The (100) surface of Zr2TiGa2 [P4/mbm] (10.5 Å film) was studied in BEEF-vdW, where its electronic DOS in a window of about ±0.2 eV centered on the Fermi energy equals 0.946 states/eV per atom, its spin polarisation near the Fermi level equals 4.58 % and its maximum spin magnetic moment on a single atom equals 1.021 Bohr magnetons.
Within rVV10, a neutral tellurium-site vacancy (site 3 of 4) in trigonal Zr2TaNbTe8 [P-3m1] (36-atom simulation cell) is found to have an electronic DOS in a window of about ±0.4 eV centered on the Fermi energy of 0.614 states/eV per atom.
orthorhombic Nb7Mo5 [Cmmm] was studied in r²SCAN-L, where its electronic DOS in a window of about ±0.4 eV centered on the Fermi energy equals 0.863 states/eV per atom.
A neutral oxygen interstitial defect in trigonal Nb10Sn7 [P-31m] (34-atom supercell, Sn-rich conditions) was studied in r²SCAN+rVV10, where its formation energy equals -2.4 eV.